Calculated properties

the reaction cyclo[CH2CH2CH2CHCH]* → cyclo[CH2CH2CHCHCH]* + H* on Ir(100) was studied in rev-vdW-DF2, where its d(C–H) at the transition state for the bond being cleaved equals 1.49 Å, its magnitude of the imaginary frequency at the transition state in the rigid-slab approximation equals 772 cm^-1, its net Bader charge of the adsorbate at the transition state equals -0.01 e and its ZPE correction to Ea,fwd equals -0.11 eV.